Simulation summary

According to MS-PBEl, pyrite-type PtN2 has an energy of formation of 0.6 eV per atom. At the SCAN+rVV10 level, Cs3Li3Sb2 in R-3m shows an energy of formation of -0.6 eV per atom. According to r2SCAN+D3(BJ)-ATM+SOC, Ga2InAs3 in P3m1 has a volume of 24 Å³ per atom. According to HSE06, hexagonal InFeO3 in P63/mmc (at 3 GPa) (remark: not the ground state; without LO-TO splitting) has a top optical phonon of 677 cm⁻¹. According to PBEsol, Sr2CoAuP2 in P-6m2, No. 187 has a lowest optical phonon at the zone centre (negative if imaginary) of 69.70 cm⁻¹. According to PBEsol, CsAgPbF6 in P312, No. 149 (remark: doubtful) has a static permittivity of 6. At the CHGNet 0.3.0 (machine-learned potential) level, NbPt3 in Pm-3m (+1% biaxial strain in the (001) plane, other dimensions held) shows a lowest optical phonon at the zone centre (negative if imaginary) of -26.55 cm⁻¹. According to r2SCAN, Zn5S3Te2 in R3m (remark: without LO-TO splitting) has a top optical phonon of 330 cm⁻¹. At the LDA (VWN) level, Hf2PbN in P63/mmc, No. 194 shows a density of states within about 0.2 eV of the Fermi level of 0.423 states/eV per atom. According to HSE06, Ta2W2CN3 in Pm (remark: doubtful: it includes the strain energy of another functional's geometry) has an energy of formation of -0.7 eV per atom. According to r2SCAN, InGaAsSb in P4mm (+1.5% biaxial strain in the (001) plane) has a lattice constant a of 3.919 Å, a lattice constant c of 6.907 Å, a density of 5.966 g/cm³, a mean distance to the nearest neighbour of 2.657 Å, a shortest distance from Ga to its first shell of neighbours of 2.717 Å and a longest distance from Ga to its first shell of neighbours of 2.813 Å. At the PET-OMat-S (machine-learned potential) level, HfRu3N4 in Pm-3m, No. 221 shows a shear modulus (Hill average) of 31.17 GPa, a Young's modulus (Hill average) of 90.17 GPa, an elastic constant C11 of 450.5 GPa, an elastic constant C12 of 194.7 GPa, an elastic constant C44 of 5.03 GPa and a Poisson's ratio (Hill average) of 0.446. According to HSE06, HgMg3S2Se2 in Pmm2, No. 25 has a calculated smallest direct gap of 2.308 eV. At the PBEsol level, Mg2NiN2 in C2/m, No. 12 (-1.5% (001) biaxial strain) shows a density of states within about 0.2 eV of the Fermi level of 0.230 states/eV per atom, an energy relative to the unstrained cell of 4.283 meV/atom and a mean in-plane stress, positive in tension of -3.955 GPa. According to r2SCAN, LiTaF6 in C2/m, No. 12 has a mean distance from the Ta site to its 6 nearest neighbours of 1.905 Å. At the PBEsol level, TiMo2CN2 in Cm, No. 8 shows a resistivity at 300 K of 23 μΩ cm. At the r2SCAN level, VSn3Se8 in P2/m, No. 10 (remark: doubtful: it includes the strain energy of another functional's geometry) shows an energy of formation of -0.5 eV per atom. At the LDA level, InBi in P4/nmm, No. 129 (remark: doubtful) shows a mean Fermi velocity of 6.641 10⁵ m/s. According to rVV10, TiIrZnAl in F-43m has a lowest optical phonon at the zone centre (negative if imaginary) of 120.5 cm⁻¹. At the DD-r2SCANH level, GaAlB2N4 in Amm2, No. 38 (-0.75% (001) biaxial strain) shows a calculated band gap of 5.0 eV. According to PBEsol, Cs2KAu3Br6 in C2/m, No. 12 has a volume of 51 Å³ per atom. At the r2SCAN level, IrRh2 in I4/mmm, No. 139 shows a lattice constant a of 2.697 Å, a lattice constant c of 11.46 Å, a density of 15.87 g/cm³ and a mean distance to the nearest neighbour of 2.684 Å. According to r2SCAN, Lu2Te3 in P21/m, No. 11 (remark: without LO-TO splitting) has a top optical phonon of 163 cm⁻¹. According to r2SCAN, SiPb in Iba2, No. 45 has a density of states within about 0.2 eV of the Fermi level of 0.258 states/eV per atom.